With HSE06+D3(BJ), we obtain for interstitially incorporated O close to where an amorphous HfO2 film meets a single layer of WS2 (0.1 Å into the monolayer WS2 from interface 1, bonded to 1 S at charge 0, bonded to 1 H + 1 Hf at charge -2) (remark: one site in one model; its depth differs with its charge; this method missed its lab check) an isotropic O-17 hyperfine coupling of the atom with the most spin (charge state -1) of -47.9 MHz.
With harmonic transition-state theory on r2SCAN+rVV10//rev-vdW-DF2, we obtain for the reaction Al(N(CH3)2)(Cp)* → Al(Cp)* + N(CH3)2* on Al-terminated D023-ZrAl3(110) (remark: the same calculation in rev-vdW-DF2 missed its lab check on barriers) a log10 of the forward rate constant in s⁻¹ (200 °C) of 4.9, a log10 of the forward rate constant in s⁻¹ (300 °C) of 6.4, a log10 of the forward rate constant in s⁻¹ (400 °C) of 7.5 and a log10 of the backward rate constant in s⁻¹ (300 °C, per site at unit coverages) of 4.5.
Calculations on a Si atom (in SiH; bonded to H, and to 3 W of the surface) of the adsorbed product of the step SiH3(NiPr2) → SiH3* + NiPr2* on bare W(110) (coverage 0.88 per nm²) with r2SCAN ΔSCF on r2SCAN+rVV10 geometries (remark: not checked against measurements; the product may have lower forms) yield a core-level Si 2p3/2 binding-energy shift (relative to Si bonded to 3 H and N in gaseous SiH3(NiPr2), after adding the adsorbate-free surface's work function) of -1.77 eV, an initial-state part of the Si 2p3/2 shift (relative to Si bonded to 3 H and N in gaseous SiH3(NiPr2), after adding the adsorbate-free surface's work function) of 1.58 eV and a final-state (screening) part of the Si 2p3/2 shift (relative to Si bonded to 3 H and N in gaseous SiH3(NiPr2), after adding the adsorbate-free surface's work function) of -3.35 eV.
Calculations on AlEt3 adsorbed on bare GaAs(110) (intact molecule, surface coverage 0.74 nm^-2) with r2SCAN+rVV10 (remark: partly dissociated, with a bond stretched by over 18%) yield a shortest bond from adsorbate Al to surface As of 2.52 Å, a shortest bond from adsorbate C to surface Ga of 2.07 Å and a largest change in Al-C bond length on adsorption of 0.358 Å.
With r2SCAN, we obtain for a recoiling F atom in AlF3 (α-AlF3 structure, bonded to 2 Al, 176-atom cell at 0 K, kicked along [-0.74 -0.26 1 0.58], 97° from pointing at a bonded neighbour, on a line that passes 0.1 Å from the F atom 2.9 Å ahead, one trajectory after a recoil of 24.8 eV) (remark: not checked against measurements) a potential energy over the perfect crystal's (at the trajectory's highest frame) of 16.08 eV.
With PBEsol, we obtain for Mg substituting for Rh at the Σ3 (111)[1-10] symmetric tilt grain boundary in CsCl-type RhAl (one solute atom per 0.61 nm²) (remark: not checked against measurements; the fracture surfaces are metastable) a Rice-Wang change in the work of separation per solute atom (negative if embrittling) (solute left where the cleavage finds it) of -1.14 eV.
With B3LYP-D4/C-PCM with 12 explicit outer waters, we obtain for aqueous [Co(C10H13N2O8)(H2O)]⁻ (octahedral, quartet, ligand bound by 2 amine N and 3 carboxyl O, protonated at carboxyl O; ligand, in any protonation state: ethylenediaminetetraacetate) a mean bond length from Co to the ligand's carboxyl O of 2.099 Å, a mean bond length from Co to the ligand's amine N of 2.234 Å, a mean bond length from Co to water of 2.096 Å, a number of hydrogen bonds donated to the outer waters of 2 and a number of hydrogen bonds accepted from the outer waters of 9.
Calculations on the acid hydrolysis of the Si-O bond in Si(OH)3-OH by aqueous H3O⁺ (associative attack at 1 molar etchant, with 6 more water molecules included explicitly) with B3LYP-D4/C-PCM (remark: this method missed its lab check; probably too high, as the hydronium must stay beside the bond) yield a Gibbs energy rise at 25 °C (between the two points that set ωB97M-V's barrier) of 63.9 kJ/mol.
With PBEsol, we obtain for Y,P co-doped antipolar orthorhombic Pbca Hf0.5Zr0.5O2 with 6.25% Y and 6.25% P on the cation sites (zero stress, one Hf14Zr14Y2P2O64 special quasirandom structure (SQS)) (remark: not checked against measurements) a shortest edge of the pseudocubic cell of 5.062 Å, a middle edge of the pseudocubic cell of 5.089 Å and a longest edge of the pseudocubic cell of 5.227 Å.
Calculations on O diffusing interstitially in RuTi (Pm-3m) (O2 pressure of 1 bar, dilute limit assumed, compound phases excluded) with r2SCAN + harmonic transition-state theory (remark: not checked against measurements; beyond the dilute limit, so only a formal value) yield a log10 of the permeability in atoms/(m s) (100 °C) of 13.8, a log10 of the permeability in atoms/(m s) (400 °C) of 15.8 and a log10 of the permeability in atoms/(m s) (800 °C) of 16.8.
With HSE06 on r2SCAN+rVV10 geometries, we obtain for polar orthorhombic (Pca21) Hf0.5Zr0.5O2 (ε = 0% (biaxial), (011) film, Hf16Zr16O64 SQS supercell, uniform P reversal along the tetragonal-mediated path) (remark: not checked against measurements) a switching barrier of 61.0 meV per formula unit.
With PBEsol on r2SCAN geometries, we obtain for Hf substituted at the Zr position in non-crystalline Ni50Zr50 (mean value over the sites sampled) (remark: not checked against measurements; a learned potential made the glass; only 2 sites gave a value; sites were chosen for an easy hop of the host's atom) a binding energy to a neighbouring Zr vacancy (positive if they attract) of -0.04 eV and a barrier to hop into a neighbouring Zr vacancy of 0.23 eV.
With RPBE//rev-vdW-DF2, we obtain for the reaction Ru(CH3NC(CH3)NCH2)(Me-amd)(CO)2* → Ru(Me-amd)(CO)2* + CH3NC(CH3)NCH2* on Al/Ru-terminated RuAl(110) (Me-amd: N,N'-dimethylacetamidinate) (remark: the barrier may be far too high, as the path may not begin at the reactant's lowest pose) an activation barrier from the adsorbed reactant of 0.88 eV.
Calculations on an ordered monolayer of the alkyne C14H26 (R-C≡CH → RCC* + ½ H2, R = dodecyl) on clean Au(111) (molecular coverage 4.58 nm⁻², 1 per periodic cell) with rev-vdW-DF2 (remark: this kind of calculation missed its lab check; without the herringbone reconstruction) yield a monolayer thickness (from the uncoated surface's top atom to the molecules', not counting H) of 14.2 Å.
With r2SCAN, we obtain for Mg/Si co-substituted wurtzite Al0.67Sc0.33N with cation-site fractions of 2.08% Mg and 2.08% Si (zero external stress, random alloy modelled by one Al30Sc16SiMgN48 SQS, no domain walls) (remark: the same calculation in r2SCAN+rVV10 missed its lab check) a piezoelectric constant d33 of 20.2 pm/V, a piezoelectric constant d31 of -7.3 pm/V, a piezoelectric constant d15 of -2.3 pm/V and a piezoelectric constant d33,f of a clamped film (along c) of 11.29 pm/V.
With binary-encounter-Bethe (BEB) theory on Hartree-Fock orbitals with an ωB97M-V threshold, we obtain for gaseous Si(NEt2) (name: (diethylamido)silicon) (remark: this method missed its lab check) a peak total electron-impact ionization cross section of 16.6 Å².